{"compound": "hydroxylated α-cristobalite SiO2(101) (single silanols, 4.9 OH/nm²)", "system": "band of the symmetric C-H stretch of CH3 bonded to N (one mode per cell) at the reacting site before the step O-Hf(NEtMe)(OH)2* + H2O → O-Hf(OH)3* + HNEtMe (earlier: Hf(NEtMe)4 binds at O-H and loses NEtMe as HNEtMe, then H2O replaces the grafted group's NEtMe with OH, releasing HNEtMe (twice)), cell area 1.6 nm²", "method": "rev-vdW-DF2", "remark": "such values missed their lab check in r2SCAN+rVV10", "vibrational frequency in the harmonic approximation [cm^-1]": 2874}